Computed values

r2SCAN+U gives Na6MnF12 (P-1) a ⟨V_Bader⟩(Na) of 8.3 Å³, a ⟨V_Bader⟩(Mn) of 6.2 Å³ and a ⟨V_Bader⟩(F) of 16.0 Å³.